{"compound": "an extra O atom in amorphous W39Si23N38", "system": "mean over cells, without zero-point energy", "method": "PBEsol on rescaled r²SCAN geometries", "remark": "not checked against measurements; a most stable site has a host atom moved to another place, and a lower one may have been missed; a site's energy may be too low, if the glass itself settled; a cell of the glass isn't fully settled; the settled glass's own saddles weren't calculated, which makes the barrier unsure; a lower path may have been missed; for H in metallic glasses such barriers are mostly above the measured ones; a learned potential made the glass", "activation energy for diffusion Q_d [eV]": 3.08}
{"compound": "single Cl atom inserted into amorphous Ta4N", "system": "in one cell, at the highest saddle of the easiest endless path, with nearby atoms Ta 2.47, Ta 2.47, Ta 2.49, Ta 2.51, Ta 2.62, Ta 2.98 Å away, without zero-point energy", "method": "PBEsol on rescaled r²SCAN geometries", "remark": "not checked against measurements; a most stable site has a host atom moved to another place, and a lower one may have been missed; for H in metallic glasses such barriers are mostly above the measured ones; a learned potential made the glass", "activation energy for diffusion Q_d [eV]": 2.32}
{"compound": "single Cl atom inserted into amorphous Ta50Si20N30", "system": "in one cell, at the highest saddle of the easiest endless path, with nearby atoms Ta 2.50, Si 2.54, Ta 2.54, N 2.56, Si 2.60, Ta 2.62, N 2.65 Å away, without zero-point energy", "method": "RPBE on rescaled r²SCAN geometries", "remark": "not checked against measurements; a site's energy may be too low, if the glass itself settled; a most stable site has a host atom moved to another place, and a lower one may have been missed; the chain of hops may not join up in DFT; for H in metallic glasses such barriers are mostly above the measured ones; a learned potential made the glass", "activation energy for diffusion Q_d [eV]": 2.49}
{"compound": "an extra S atom in amorphous Ta2N", "system": "in one cell, at the highest saddle of the easiest endless path, with nearby atoms Ta 2.35, Ta 2.40, Ta 2.41, Ta 2.44, Ta 2.60, N 2.68, Ta 2.68 Å away, without zero-point energy", "method": "RPBE on rescaled r²SCAN geometries", "remark": "not checked against measurements; a most stable site has a host atom moved to another place, and a lower one may have been missed; an unconverged hop may be higher; for H in metallic glasses such barriers are mostly above the measured ones; a learned potential made the glass", "activation energy for diffusion Q_d [eV]": 2.94}
{"compound": "single S atom inserted into amorphous MoN", "system": "single supercell, highest transition state along the optimal percolating route, d(N) = 1.64 Å, d(Mo) = 2.30, 2.42, 2.44, 2.71, 2.72 Å, no ZPE", "method": "DFT-r2SCAN", "remark": "not checked against measurements; a most stable site has a host atom moved to another place, and a lower one may have been missed; an unconverged hop may be higher; for H in metallic glasses such barriers are mostly above the measured ones; a learned potential made the glass", "activation energy for diffusion Q_d [eV]": 3.99}
{"compound": "single B atom inserted into amorphous W2N", "system": "not ZPE-corrected, mean across cells", "method": "PBEsol on rescaled r²SCAN geometries", "remark": "not checked against measurements; the glass itself settled at a site, which makes this unsure; a most stable site has a host atom moved to another place, and a lower one may have been missed; a cell of the glass isn't fully settled; the settled glass's own saddles weren't calculated, which makes the barrier unsure; for H in metallic glasses such barriers are mostly above the measured ones; a learned potential made the glass", "activation energy for diffusion Q_d [eV]": 3.04}